Formula & Symmetry & System & Theory & Remark & Result \\
\hline
CoNiSi$_4$ & R$\bar{3}$m & neutral vacancy on the Co sublattice, 24-atom cell, from the pure elements & PET-OMat-S (machine-learned potential) & - & defect formation energy 2.97 eV \\
CrMo$_2$N$_4$Ta & P3m1 & neutral Ta on the Cr site, 32-atom cell & PBEsol & doubtful: a missing or small moment may come from starting with too little spin, or none & density of electronic states g(E) within roughly 0.4 eV on either side of the Fermi level 0.368 states/eV per atom \\
Al$_3$As$_4$GaIn$_2$Sb$_2$ & C2 & - & r²SCAN & - & hole effective mass (harmonic mean over directions) 0.144 m₀; ΔE$_{mix}$ vs. Imm2 InAl$_2$SbAs$_2$ and Imm2 InGa$_2$SbAs$_2$ 8.152 meV per atom \\
Al$_8$C$_3$Si$_3$ & P$\bar{1}$ & - & PBEsol & - & density of electronic states g(E) within roughly 0.4 eV on either side of the Fermi level 0.262 states/eV per atom \\